Calculated properties

* Rb$_{2}$Al$_{2}$SiGe (Amm2): PET-MAD-S 1.6 (machine-learned potential) maximum zone-centre vibrational frequency of the computational cell 427.3 cm-1
* CsRbMg2Bi2 (P4mm): PBEsol maximum zone-centre vibrational frequency of the computational cell 239.6 cm-1, enthalpy of mixing ΔH$_{mix}$ from the P4/nmm end members CsMgBi and RbMgBi 2.657 meV/atom
* Ra$_{2}$AsPH$_{2}$ (Pm): r2SCAN (remark: doubtful: two programs disagree under PBEsol) maximum zone-centre vibrational frequency of the computational cell 2214 cm-1
* CrAl$_{2}$ScN (P4/mmm), same cell size and shape as CrFe$_{2}$ScN: PET-OMat-S (machine-learned potential) maximum zone-centre vibrational frequency of the computational cell 661.3 cm-1
* Mg$_{2}$Zn$_{2}$Se$_{3}$S (C2): PBEsol maximum zone-centre vibrational frequency of the computational cell 325.7 cm-1, enthalpy of mixing ΔH$_{mix}$ from the I$\bar{4}$2d end members MgZnSe$_{2}$ and MgZnS$_{2}$ 3.612 meV/atom
* BaTiS$_{3}$ (R$\bar{3}$c): r2SCAN maximum zone-centre vibrational frequency of the computational cell 420.9 cm-1
* SiSO (I2$_{1}$2$_{1}$2$_{1}$): GAM maximum zone-centre vibrational frequency of the computational cell 942.2 cm-1
* KRbBr2F2 (I4mm): r2SCAN+D4 maximum zone-centre vibrational frequency of the computational cell 298.7 cm-1
* Na$_{3}$Ir$_{3}$Se$_{5}$S (Cm): r2SCAN maximum zone-centre vibrational frequency of the computational cell 301.2 cm-1, enthalpy of mixing ΔH$_{mix}$ from the R$\bar{3}$m end members NaIrS$_{2}$ and NaIrSe$_{2}$ 5.739 meV/atom
* Sc2TaNbO8 (C2): r2SCAN maximum zone-centre vibrational frequency of the computational cell 817.3 cm-1, enthalpy of mixing ΔH$_{mix}$ from the C2/c end members ScTaO$_{4}$ and ScNbO$_{4}$ 0.319 meV/atom
* Ag3NO3S (R3c): r2SCAN maximum zone-centre vibrational frequency of the computational cell 1014 cm-1
* PbSn3Te3Se (Amm2): r2SCAN (remark: doubtful: the cells may differ in a second way, such as a distortion that only some of them made, so their differences needn't come from the stated change) maximum zone-centre vibrational frequency of the computational cell 136.2 cm-1
* In2Se3 (Cm): HSE06+D3(BJ) maximum zone-centre vibrational frequency of the computational cell 226.2 cm-1
* CsRbCdZrO$_{4}$ (I$\bar{4}$): r2SCAN+D3(BJ) maximum zone-centre vibrational frequency of the computational cell 743.9 cm-1
* MgAgGaS$_{3}$ (Cm): PET-OMat-S (machine-learned potential) maximum zone-centre vibrational frequency of the computational cell 372.8 cm-1
* HgPb$_{3}$S$_{4}$ (P$\bar{4}$3m): PET-OMAD-S (machine-learned potential) maximum zone-centre vibrational frequency of the computational cell 256.6 cm-1
* BaSeI (C2/m): HSE06 maximum zone-centre vibrational frequency of the computational cell 283.1 cm-1
* perovskite KMgF$_{3}$: r2SCAN maximum zone-centre vibrational frequency of the computational cell 507.5 cm-1
* LiCuS (Cmcm): PBEsol maximum zone-centre vibrational frequency of the computational cell 366.7 cm-1
* Ba$_{2}$CuAg$_{3}$O$_{4}$ (C2/m): MACE-MPA-0 (machine-learned potential) maximum zone-centre vibrational frequency of the computational cell 559.4 cm-1, enthalpy of mixing ΔH$_{mix}$ from the I41/amd end members BaCu$_{2}$O$_{2}$ and BaAg$_{2}$O$_{2}$ -2.638 meV/atom
* Bi$_{7}$Sb (R3m): HSE06 maximum zone-centre vibrational frequency of the computational cell 131.8 cm-1, ΔE$_{mix}$ vs. R$\bar{3}$m Bi and R$\bar{3}$m Sb 0.921 meV/atom
* CsLiZnO2 (I-4m2): PBEsol maximum zone-centre vibrational frequency of the computational cell 539.2 cm-1
* CuAu-I-type PtMn, +1.6% strain applied along the [001] axis: MACE-MPA-0 (machine-learned potential) maximum zone-centre vibrational frequency of the computational cell 222.9 cm-1, E(ε) − E(0) 1.489 meV/atom, σ (uniaxial, tension positive) 2.042 GPa
* GaAs (P4$_{2}$/mnm): r2SCAN maximum zone-centre vibrational frequency of the computational cell 282.0 cm-1